| crystal | method | remark | d_TS(Rh-O), breaking bond [angstrom] | absolute value of the transition-state imaginary frequency, frozen slab [cm-1] | Q_ads^TS (Bader, net) [e] | ZPE correction to the forward barrier [eV] |
|---|---|---|---|---|---|---|
| elementary step RhCl(CO)* + * → RhCl* + CO* on Rh(111) | rev-vdW-DF2 | an earlier saddle may be higher | 2.75 | 72 | -0.48 | -0.03 |